Calculated properties

Compound	System	Functional	Remark	Result
clean RuAl(110) surface	surface Ru atom (bonded to 6 Al and 4 Ru, and to C and S of the adsorbate; level with the adsorbate-free surface's top heavy atom) beside intact adsorbed COS, adsorbed at a surface density of 1.00 × 10¹⁴ per cm²	PBEsol ΔSCF on r2SCAN+rVV10 geometries	its lab check passed, but had no case like this; its calibration, in a metal, may not carry over; at best metastable, as a reacted form is lower	core-level Ru 3d5/2 binding energy (from the Fermi level, calibrated to one measured line) 278.94 eV
Ru(0001)-(2×2) with 0.25 ML of O in hcp sites	surface Ru atom (bonded to H and 9 Ru; 1.2 Å below the adsorbate-free surface's top heavy atom; one of 3 alike) beside intact adsorbed GaEt3, adsorbed at a surface density of 0.99 × 10¹⁴ per cm²	PBEsol ΔSCF on r2SCAN+rVV10 geometries	its lab check passed, but had no case like this; at best metastable, as a reacted form is lower	core-level Ru 3d5/2 binding energy (from the Fermi level, calibrated to one measured line) 279.62 eV; core-level Ru 3d5/2 binding-energy shift (relative to the substrate's own line) -0.37 eV